formula; space group; theory; remark; formation energy [eV/atom]
Hf3N2Ta2Zr3; Fmmm; DFT-HSE06; -; -0.72
Hf2ZrMoSe8; C2/m; rev-vdW-DF2; -; -1.06
Zr4MoGa; P4/mcc; vdW-DF-cx; doubtful: it includes the strain energy of another functional's geometry; -0.20
Fe5NiPt4; P4/mmm; DFT (LDA); doubtful: it includes the strain energy of another functional's geometry; -0.06